cubic PtPdAuBi (No. 216), Mg incorporated on the Bi sublattice, 1 in 8 | GGA-PBEsol | substitution energy E_sub -1.05 eV
trigonal ordered Hf0.375Zr0.625N (No. 156), Ta incorporated on the Zr sublattice (site 2 of 5), 20% Ta | r²SCAN+SOC | D(E) averaged from about 0.4 eV below to about 0.4 eV above EF 0.257 states/eV per atom
(001) monoclinic RuInO4 surface (No. 13), 10.4 Å film | HSE (remark: not the ground state) | calculated E_gap 1.68 eV
monoclinic KIn5S8 (No. 12), neutral native In interstitial, 28-atom cell | GGA-PBEsol | maximum host-atom displacement 1.388 angstrom